{"compound": "bond-breaking step MoO2Cl2* → MoO2Cl* + Cl* on chlorine-precovered molybdenum (110), 5.3 Cl nm⁻²", "system": "1.12 nm² cell", "method": "rev-vdW-DF2", "remark": "this method missed its lab check on clean surfaces' barriers; the layer rearranges into a higher form than its reference, and a lower one may exist; an adsorbed state may be short-lived; it may split as it lands", "forward activation barrier from the adsorbed reactant [eV]": 0.20}
{"compound": "process MoO2(NH3)Cl(a) → MoO2(HCl)(NH2)(a) on a β-Mo2N(001) slab terminated by Mo/N", "method": "optB88-vdW//rev-vdW-DF2", "remark": "the same calculation in rev-vdW-DF2 missed its lab check; only an estimate, as no saddle converged", "forward activation barrier from the adsorbed reactant [eV]": 1.62}
{"compound": "the reaction CH3O* → CH3* + O* on Ni-terminated δ-Ni2Si(100) (axes b < a < c)", "method": "RPBE//rev-vdW-DF2", "forward activation barrier from the adsorbed reactant [eV]": 1.42}
{"compound": "BN* → B* + N* on Si-terminated CoSi2(111)", "method": "rev-vdW-DF2", "remark": "this method missed its lab check; the saddle has no imaginary mode on a rigid slab", "forward activation barrier from the adsorbed reactant [eV]": 1.89}
{"compound": "dissociation of adsorbed cyclo[C(CH2)CCHCHCH] into cyclo[C(CH)CCHCHCH]* and H* on Al/Sc-terminated Al3Sc(111)", "method": "optB88-vdW//rev-vdW-DF2", "remark": "the same calculation in rev-vdW-DF2 missed its lab check", "forward activation barrier from the adsorbed reactant [eV]": 1.06}
{"compound": "SiH3* → SiH2* + H* on Ru(10-11)", "method": "rev-vdW-DF2", "remark": "this method missed its lab check", "forward activation barrier from the adsorbed reactant [eV]": 0.05}
{"compound": "surface-mediated loss of the CH3NC(CH3)NCH2 ligand, Ni(CH3NC(CH3)NCH2)* → Ni* + CH3NC(CH3)NCH2*, on Al/Ni-terminated NiAl(110)", "method": "optB88-vdW//rev-vdW-DF2", "remark": "the same calculation in rev-vdW-DF2 missed its lab check", "forward activation barrier from the adsorbed reactant [eV]": 0.54}
{"compound": "elementary step SiBr3* → SiBr2* + Br* over the silicon-terminated (021) facet of C49-phase TiSi2 (axis convention a < c < b)", "method": "RPBE//rev-vdW-DF2", "remark": "the saddle is mainly another motion than the bond's breaking", "forward activation barrier from the adsorbed reactant [eV]": 0.35}
{"compound": "isomerization of the cyclic adsorbate cyclo[C(CH2CH3)(O)CHCHCHCH]* to ring-opened CH3CH2C(O)CHCHCHCH* on Ir(111)", "method": "rev-vdW-DF2", "remark": "this method missed its lab check", "forward activation barrier from the adsorbed reactant [eV]": 0.74}
{"compound": "reaction RhCp(CO)2* → Rh(CO)2* + (Cp)* on Rh(111) precovered with 1.3 (Cp) per nm²", "system": "1.57 nm² cell", "method": "RPBE//rev-vdW-DF2", "remark": "it may split as it lands; DFT didn't follow the whole path", "forward activation barrier from the adsorbed reactant [eV]": 0.83}
{"compound": "CH2C(O)CHCO(ads) → CH2C(CH)O(ads) + CO(ads) on Ni(111)", "method": "r2SCAN+rVV10//rev-vdW-DF2", "remark": "the same calculation in rev-vdW-DF2 missed its lab check", "forward activation barrier from the adsorbed reactant [eV]": 0.84}
{"compound": "surface reaction CHC_ads → C2_ads + H_ads on RhAl(110), Al/Rh termination", "method": "RPBE//rev-vdW-DF2", "forward activation barrier from the adsorbed reactant [eV]": 1.27}